Computed values

a-InGaZnO4 (cooling rate 3 K/ps), In atom (bonded to 6 O; 3.84 Å from the defect) at interstitial H (charge +1; as a hydroxyl; nearest metals Zn at 2.4 Å, Zn at 2.4 Å, In at 2.6 Å, Zn at 2.7 Å and In at 2.9 Å) by r²SCAN (remark: such values missed their lab check, which had only other elements; a learned potential made the glass) → ¹¹⁵In quadrupolar coupling constant C_Q 248 MHz, electric-field-gradient (EFG) asymmetry η 0.24